PBEsol predicts that CoFe in R-3m has an average vF of 2.758 10⁵ m/s, a maximum atom-resolved spin moment of 2.361 μB and an energy difference ΔE with respect to the Cmmm phase of 63.55 meV per atom. Experimentally, Fe0.5Co0.5 (B2, Pm-3m) has an ordered moment of 3 μB (for Fe, ordered alloy, approximate value, polarised neutron diffraction).
PBE predicts that hexagonal HfN in P6₃/mmc (+0.8% uniaxial strain along [0001]) (remark: doubtful) has an average vF of 6.458 10⁵ m/s.
PBEsol predicts that orthorhombic CuIn₃ in Immm (remark: doubtful) has an average vF of 10.75 10⁵ m/s.
r²SCAN gives L12 HfAl3 in Pm-3m (remark: doubtful) an average vF of 8.004 10⁵ m/s.
PBEsol predicts that B2 PtTi has an average vF of 3.944 10⁵ m/s.
PBE predicts that rhombohedral ordered Hf₀.₅Ti₀.₅Si in R3̄m has an average vF of 4.025 10⁵ m/s, a direction-averaged Drude plasma frequency of 2.416 eV, an intraband plasma energy for polarisation parallel to the basal plane of 2.254 eV, a c-axis Drude plasma frequency of 2.710 eV, an orientation-averaged ρλ product of 45.15 10⁻¹⁶ Ω m² and a ρ0λ within the basal plane of 50.12 10⁻¹⁶ Ω m².
LDA predicts that L10 NiCu in P4/mmm has an average vF of 2.998 10⁵ m/s.
SCAN predicts that trigonal EuSiSb₂ in P3m1 has an average vF of 3.421 10⁵ m/s and a maximum atom-resolved spin moment of 6.795 μB.
r²SCAN gives Li2InMg in Fm-3m (at 2 GPa) (remark: doubtful) an average vF of 10.79 10⁵ m/s.
WC predicts that dhcp Al in P6₃/mmc (remark: doubtful) has an average vF of 12.99 10⁵ m/s.
LDA predicts that hexagonal Cd₂Bi in P6/mmm has an average vF of 8.463 10⁵ m/s.
r²SCAN+D4 gives orthorhombic AuAlOSe in Pmm2 an average vF of 6.005 10⁵ m/s.
PBEsol predicts that rhombohedral CdMnO₂ in R3̄m (-2.4% biaxial strain in the (0001) plane) has an average vF of 2.353 10⁵ m/s and a maximum atom-resolved spin moment of 4.314 μB.
revPBE predicts that FePt2Ni in P4/mmm (remark: doubtful) has an average vF of 3.361 10⁵ m/s.
PBE predicts that PtCoOSe in R3m (-1.5% uniaxial strain along [11-20]) has an average vF of 3.101 10⁵ m/s, a ΔE vs. the undeformed cell of 1.134 meV per atom and a uniaxial tensile stress (negative in compression) of -1.653 GPa.
PBE gives FeRhAl2 in Fm-3m (on the lattice of LiRhAl2) an average vF of 3.409 10⁵ m/s, a GH of 82.48 GPa, a VRH-averaged elastic modulus E of 201.3 GPa, an elastic modulus C11 of 212.3 GPa, an elastic modulus C12 of 73.64 GPa and an elastic modulus C44 of 92.63 GPa.
TPSS predicts that L12 Cu₃Ag (-2% biaxial strain in the (001) plane) (remark: doubtful) has an average vF of 8.437 10⁵ m/s.
PBE predicts that orthorhombic RuCoMnNi in Pmmm has an average vF of 2.610 10⁵ m/s, a spin polarization around the Fermi energy of 36.46 % and a maximum atom-resolved spin moment of 2.431 μB.
PBE predicts that cubic ordered EuHg₀.₅Cd₀.₅ in Fm3̄m (on the lattice of Eu2HgIn) has an average vF of 2.410 10⁵ m/s and a maximum atom-resolved spin moment of 6.593 μB.
r²SCAN predicts that orthorhombic CuTa in Cmcm (remark: doubtful) has an average vF of 3.702 10⁵ m/s.
optB88-vdW predicts that 1T-PtTe₂ (remark: doubtful) has an average vF of 5.131 10⁵ m/s.
PBE gives cubic Nb₃Ge in Pm3̄m (remark: doubtful) an average vF of 3.351 10⁵ m/s.
PBEsol gives L12 Cu₃Zn an average vF of 10.29 10⁵ m/s.
PBE gives hexagonal TiS in P6̄m2 (+2% uniaxial strain along [0001], other dimensions held) an average vF of 2.157 10⁵ m/s, a ΔE vs. the undeformed cell of 4.832 meV per atom and a uniaxial tensile stress (negative in compression) of 6.097 GPa.